DFT results

Within HSE06 on r²SCAN geometries, an In atom (bonded to 6 O; 3.70 Å from the defect) at an O vacancy with one H 4.4 Å away (charge +1; as H on metal; the missing O was bonded to 2 Ga and 1 Zn; the metals nearest to the vacant site are Ga at 1.8 Å, Ga at 2.0 Å, Zn at 2.7 Å, Zn at 2.9 Å and Zn at 3.2 Å) in a-InGaZnO4 obtained at a quenching rate of 3 K ps⁻¹ (remark: such values missed their lab check, which had only other elements; a learned potential made the glass) is found to have a C_Q (e²qQ/h) of ¹¹⁵In of 199 MHz.
Within r2SCAN, an In atom (bonded to 6 O; 2.63 Å from the defect) at interstitial H (charge +1; as a hydroxyl; nearest metals In at 2.5 Å, Ga at 2.6 Å, Zn at 2.6 Å, In at 2.6 Å and In at 2.7 Å) in amorphous phase of In-Ga-Zn-O with 3:1:1 cation stoichiometry (remark: such values missed their lab check, which had only other elements; a learned potential made the glass) is found to have a C_Q (e²qQ/h) of ¹¹⁵In of -250 MHz and a quadrupolar asymmetry parameter ηQ of 0.47.
An In atom (bonded to 5 O and 1 H; to 5 O without the defect; 1.94 Å from the defect) at an O vacancy with one H 3.4 Å away (charge -1; as H on metal; the missing O was bonded to 3 In and 1 Ga; the metals nearest to the vacant site are In at 1.5 Å, In at 2.0 Å, Ga at 2.2 Å, In at 3.3 Å and Ga at 3.6 Å) in amorphous indium-gallium oxide (1:1 In:Ga) was studied in HSE06 on r²SCAN geometries (remark: such values missed their lab check, which had only other elements; a learned potential made the glass; metals trap two of the electrons, and in HSE06 such forms are almost never as stable as charge +1), where its C_Q (e²qQ/h) of ¹¹⁵In equals 347 MHz.
Within LAK on r²SCAN geometries, an In atom (bonded to 5 O and 1 H; to 5 O without the defect; 1.94 Å from the defect) at an O vacancy holding two H (charge 0; as two H on metals; the missing O was bonded to 2 In and 2 Zn; nearest metals In at 2.1 Å, Zn at 2.3 Å, In at 2.4 Å, Zn at 2.6 Å and Zn at 3.7 Å) in amorphous phase of In-Ga-Zn-O with 5:1:3 cation stoichiometry (remark: such values missed their lab check, which had only other elements; a learned potential made the glass) is found to have a C_Q (e²qQ/h) of ¹¹⁵In of 190 MHz.
Within r²SCAN with semicore states, an In atom (bonded to 6 O at 2.04 to 2.37 Å) in amorphous In-Zn oxide (In:Zn = 2:1) (defect-free, quenched sample 8) (remark: such values missed their lab check, which had only other elements; a learned potential made the glass) is found to have a C_Q (e²qQ/h) of ¹¹⁵In of -305 MHz.
Within r2SCAN, an In atom (bonded to 6 O; 3.34 Å from the defect) at interstitial H (charge -1; as a hydroxyl; nearest metals In at 2.5 Å, In at 2.6 Å, In at 2.8 Å, In at 3.0 Å and In at 3.3 Å) in amorphous indium-gallium oxide (3:1 In:Ga) (remark: such values missed their lab check, which had only other elements; a learned potential made the glass; it may ionize in a larger cell; metals trap two of the electrons, and in HSE06 such forms are almost never as stable as charge +1) is found to have a C_Q (e²qQ/h) of ¹¹⁵In of 116 MHz and a quadrupolar asymmetry parameter ηQ of 0.39.
Within r2SCAN, an In atom (bonded to 6 O; 3.77 Å from the defect) at an O vacancy (charge +2; the missing O was bonded to 1 In and 2 Ga; nearest metals Ga at 2.1 Å, Ga at 2.2 Å, In at 2.3 Å, Ga at 3.2 Å and In at 3.5 Å) in amorphous indium-gallium oxide (2:1 In:Ga) (remark: such values missed their lab check, which had only other elements; a learned potential made the glass) is found to have a C_Q (e²qQ/h) of ¹¹⁵In of 178 MHz and a quadrupolar asymmetry parameter ηQ of 0.25.
Within r2SCAN, an In atom (bonded to 5 O; 3.75 Å from the defect) at interstitial H (charge +1; as a hydroxyl; nearest metals Ga at 2.4 Å, Ga at 2.5 Å, In at 2.7 Å, Ga at 2.9 Å and Ga at 3.0 Å) in amorphous phase of In-Ga-Zn-O with 2:3:1 cation stoichiometry (remark: such values missed their lab check, which had only other elements; a learned potential made the glass) is found to have a C_Q (e²qQ/h) of ¹¹⁵In of -194 MHz and a quadrupolar asymmetry parameter ηQ of 0.57.
An In atom (bonded to 5 O; 3.66 Å from the defect) at interstitial H (charge +1; as a hydroxyl; nearest metals In at 2.6 Å, In at 2.6 Å, In at 2.6 Å, In at 2.7 Å and In at 2.8 Å) in amorphous In2O3 was studied in HSE06 on r²SCAN geometries (remark: such values missed their lab check, which had only other elements; a learned potential made the glass), where its C_Q (e²qQ/h) of ¹¹⁵In equals -231 MHz.
An In atom (bonded to 6 O; 3.37 Å from the defect) at an O vacancy (charge +2; the missing O was bonded to 1 In, 1 Ga and 2 Zn; nearest metals Ga at 2.3 Å, Zn at 2.3 Å, Zn at 2.5 Å, In at 2.6 Å and Zn at 3.1 Å) in amorphous phase of In-Ga-Zn-O with 3:2:1 cation stoichiometry was studied in LAK on r²SCAN geometries (remark: such values missed their lab check, which had only other elements; a learned potential made the glass), where its C_Q (e²qQ/h) of ¹¹⁵In equals 264 MHz.
An In atom (bonded to 5 O; 3.37 Å from the defect) at interstitial H (charge -1; as H on metal; nearest metals In at 1.9 Å, Ga at 1.9 Å, Zn at 2.6 Å, Ga at 2.8 Å and Zn at 3.1 Å) in amorphous In-Ga-Zn oxide (In:Ga:Zn = 1:4:1) was studied in HSE06 on r²SCAN geometries (remark: such values missed their lab check, which had only other elements; a learned potential made the glass; usually not the lowest form at this charge; includes a lasting rearrangement of the glass), where its C_Q (e²qQ/h) of ¹¹⁵In equals -166 MHz.
An In atom (bonded to 5 O; 3.56 Å from the defect) at an O vacancy (charge 0; the missing O was bonded to 1 In and 2 Ga; nearest metals Ga at 1.5 Å, In at 1.8 Å, Ga at 2.3 Å, Ga at 3.2 Å and Ga at 3.4 Å) in amorphous indium-gallium oxide (1:5 In:Ga) was studied in LAK on r²SCAN geometries (remark: such values missed their lab check, which had only other elements; a learned potential made the glass), where its C_Q (e²qQ/h) of ¹¹⁵In equals 134 MHz.
An In atom (bonded to 4 O and 1 H; to 5 O without the defect; 1.87 Å from the defect) at an O vacancy holding one H (charge -1; as H on metal; the missing O was bonded to 2 In, 1 Ga and 1 Zn; nearest metals In at 1.7 Å, Ga at 1.8 Å, Zn at 2.3 Å, In at 2.5 Å and Zn at 3.8 Å) in amorphous phase of In-Ga-Zn-O with 4:1:1 cation stoichiometry was studied in r2SCAN (remark: such values missed their lab check, which had only other elements; a learned potential made the glass; metals trap two of the electrons, and in HSE06 such forms are almost never as stable as charge +1), where its C_Q (e²qQ/h) of ¹¹⁵In equals 300 MHz and its quadrupolar asymmetry parameter ηQ equals 0.55.
Within LAK on r²SCAN geometries, an In atom (bonded to 5 O and 1 H; to 5 O without the defect; 1.97 Å from the defect) at interstitial H (charge -1; as H on metal; nearest metals Zn at 1.7 Å, In at 2.0 Å, In at 2.8 Å, Zn at 3.1 Å and Ga at 3.4 Å) in amorphous In-Ga-Zn oxide (In:Ga:Zn = 1:1:2) (remark: such values missed their lab check, which had only other elements; a learned potential made the glass; usually not the lowest form at this charge) is found to have a C_Q (e²qQ/h) of ¹¹⁵In of 190 MHz.
Within LAK on r²SCAN geometries, an In atom (bonded to 6 O at 2.08 to 2.50 Å) in amorphous In-Ga-Zn oxide (In:Ga:Zn = 2:1:3) (defect-free, quenched sample 6) (remark: such values missed their lab check, which had only other elements; a learned potential made the glass) is found to have a C_Q (e²qQ/h) of ¹¹⁵In of 161 MHz.
Within r²SCAN with semicore states, an In atom (bonded to 6 O at 2.09 to 2.35 Å) in amorphous phase of In-Ga-Zn-O with 10:1:1 cation stoichiometry (defect-free quenched configuration #6) (remark: such values missed their lab check, which had only other elements; a learned potential made the glass) is found to have a C_Q (e²qQ/h) of ¹¹⁵In of -180 MHz.